Q: What does r2SCAN+rVV10 give for a ThRu3Si2(21-31) slab in P6/mmm, hexagonal?
A: The workfunction is 4.39 eV.